[r²SCAN] Li₂MgZn₂ (space group No. 92): theoretical density = 3.59 g/cm3, E_compound − E_competing phases = 70 meV/atom, E_coh per atom = 1.67 eV per atom, N(E_F) = 0.20 per eV per atom
[r²SCAN] ThBe2C2 (space group P-3m1): theoretical density = 7.55 g/cm3, E_compound − E_competing phases = 205 meV/atom, E_coh per atom = 5.88 eV per atom
[r2SCAN+rVV10] FrCuCl3 (space group I4/mcm): magnetization M = 0.00 Bohr magnetons per atom
[r²SCAN] Sr₂InRuO₆ (space group No. 14): formation energy from the elements = -2.22 eV per atom
[GGA-PBE] Tl₂BiF₅ (space group No. 15): magnetization M = 0.00 Bohr magnetons per atom
[GGA-PBE] YSc₇Rh₂ (space group No. 7): theoretical density = 4.40 g/cm3, E_compound − E_competing phases = 16 meV/atom, E_coh per atom = 4.86 eV per atom, N(E_F) = 1.31 per eV per atom
[GGA-PBE] GdSiB (space group No. 187): magnetization M = 0.00 Bohr magnetons per atom
[r²SCAN] Fe₂CuSi (space group No. 216): maximum on-site magnetic moment = 2.74 μB, net magnetization = 0.00 T, Fermi-level spin polarization magnitude = 0.0 %, lowest energy among non-FM spin configurations, referenced to FM = -23 meV per magnetic atom
[r2SCAN+U] Cu₃V₂F₁₂ (space group No. 2): magnetization M = 0.06 Bohr magnetons per atom
[r2SCAN linear response, mean field] LaWO₃ (space group No. 167): mean-field Néel temperature T_N from linear-response theory = 1081 K
[r²SCAN] Mn2NiAuSb2 (space group P3m1): V/N = 19.3 A^3/atom
[r2SCAN+D4] Bi3SeS2I3 (space group P63cm): magnetization M = 0.00 Bohr magnetons per atom
[GGA-PBE] Na₅LiO₃ (space group No. 12): calculated direct band gap = 2.07 eV
[HSE] SrMgO₂ (space group No. 129): calculated energy band gap = 4.78 eV
[r2SCAN+rVV10] NaAg2TaS4 (space group I-42m): formation energy from the elements = -0.79 eV per atom
[r²SCAN] Mn2FeWO6 (space group R3): maximum on-site magnetic moment = 4.05 μB, net magnetization = 0.42 T, lowest energy among non-FM spin configurations, referenced to FM = -81 meV per magnetic atom
[r2SCAN+U] CuCrF₆ (space group No. 149): theoretical density = 4.53 g/cm3, E_compound − E_competing phases = 28 meV/atom
[a fit to the RPA's screening (on r2SCAN's bands)] NaPbBiCl₆ (space group No. 174): range-separation parameter μ = 1.25 Å⁻¹
[r2SCAN+rVV10] TlY(CN₂)₂ (space group No. 164): formation energy from the elements = -0.52 eV per atom
[an optimally tuned hybrid (PBE-based)] pre-perovskite lead(II) titanate: SR exact-exchange weight from optimal tuning = 19.7 %, spread of the Wannier function used for tuning = 1.27 Å²
[GGA-PBE] GdS₂ (gadolinium disulfide) (space group No. 129): V/N = 20.3 A^3/atom
[GGA-PBE] Hf₆RuTe₂ (space group No. 189): formation energy from the elements = -0.45 eV per atom
[r²SCAN] MgMnGe (space group No. 189): formation energy from the elements = -0.24 eV per atom
[r2SCAN+rVV10] KMoCl₄ (space group No. 2): maximum on-site magnetic moment = 1.99 μB, net magnetization = 0.23 T